First-principles data

## MoS2 (P6_3/mmc, #194), 2H, uniaxial tensile stress along [10-10]
r2SCAN+rVV10 results
distance between the Mo-S neighbours that the load stretches most (at 12.5% tensile strain): 2.536 Å
distance between the Mo-S neighbours that the load stretches most (at 15% tensile strain): 2.569 Å
distance between the Mo-S neighbours that the load stretches most (at 17.5% tensile strain): 2.606 Å
distance between the Mo-S neighbours that the load stretches most (at 20% tensile strain): 2.647 Å
distance between the Mo-S neighbours that the load stretches most (at 22.5% tensile strain): 2.694 Å
distance between the Mo-S neighbours that the load stretches most (at 25% tensile strain): 2.747 Å